Calculated properties

At the r2SCAN+D3(BJ) level, an isolated sheet of ordered In₀.₅Ga₀.₅Se (remark: doubtful) shows an ionization potential of 6.12 eV.

At the r2SCAN level, an isolated sheet of ordered GeSe₀.₂₅S₁.₇₅ (remark: doubtful) shows an ionization potential of 6.39 eV.

At the HSE06@PBE level, an isolated sheet of Sn₂HfSSe₅ (remark: doubtful) shows an ionization potential of 6.44 eV.

At the TPSS level, a sheet of WMo2S6 (+3.6% biaxial strain in its plane) shows an ionization potential of 5.70 eV.

At the HSE06@PBE level, a sheet of Al3Se2S shows an ionization potential of 6.43 eV.

According to PBE, an isolated sheet of indium iodide (InI) (under an in-plane biaxial strain of +1.6%) has an ionization potential of 4.75 eV.

At the LDA level, an isolated sheet of GaIn₂Sb₃Te₉ (remark: doubtful) shows an ionization potential of 4.77 eV.

According to PBE+D4, an isolated sheet of ordered AlTe₀.₂₅S₀.₂₅Se₀.₅ (remark: doubtful) has an ionization potential of 5.41 eV.

According to PBE+D3(BJ), an isolated sheet of ordered In₀.₅AlGa₀.₅Se₃ (under an in-plane biaxial strain of +1.2%) (remark: doubtful) has an ionization potential of 5.87 eV.

At the revTPSS level, a sheet of WMoTe4 shows an ionization potential of 4.83 eV.

At the LDA level, an isolated sheet of lead chloride (PbCl₂) shows an ionization potential of 7.31 eV.

At the PBEsol level, an isolated sheet of Bi₂Sb₄Se₃Te₆ (under an in-plane biaxial strain of +4%) shows an ionization potential of 5.37 eV.

At the PBEsol level, an isolated sheet of cadmium bromide (CdBr₂) shows an ionization potential of 7.18 eV.

According to PBE, an isolated sheet of Bi₃SbSe₆ (uniaxial ΔL/L_0 = +1% along the in-plane direction orthogonal to a shortest lattice vector) has an ionization potential of 5.52 eV.

According to revPBE, an isolated sheet of VSSe (remark: doubtful) has an ionization potential of 5.25 eV.

At the HSE06 level, an isolated sheet of ordered Ge₀.₅Sn₀.₅SSe (under an in-plane biaxial strain of +2.4%) shows an ionization potential of 6.54 eV.

At the PBE level, an isolated sheet of indium telluride (InTe) shows an ionization potential of 5.46 eV.

According to PBE, an isolated sheet of molybdenum telluride (MoTe₂) has an ionization potential of 4.83 eV.

According to HSE06, a sheet of BaPbSn2F8 (-1.5% biaxial strain in its plane) has an ionization potential of 6.80 eV.

At the PBE level, an isolated sheet of SnSSe shows an ionization potential of 6.12 eV.

At the HSE06@PBE level, a sheet of ZnO (+3% biaxial strain in its plane) shows an ionization potential of 5.88 eV.

At the HSE06@PBE level, an isolated sheet of MoSTe (ε = +2% along the shortest lattice translation, zero transverse strain) (remark: doubtful) shows an ionization potential of 5.95 eV.

According to PBE, an isolated sheet of tin platinum selenide (SnPtSe₄) (lattice parameters set to SnPtS₄ values) has an ionization potential of 5.27 eV.

At the PBE+D3 level, an isolated sheet of zinc tin oxide (ZnSnO₂) (remark: doubtful) shows an ionization potential of 4.14 eV.